DFT results

With LDA, we obtain for theta-Al2O3 (uniaxially strained by +2.4% along [001], zero transverse strain) a calculated direct gap E_g,dir of 4.585 eV. In experiments on unstrained Al2O3 (α (sapphire), R-3c), the band gap is 8.8 eV.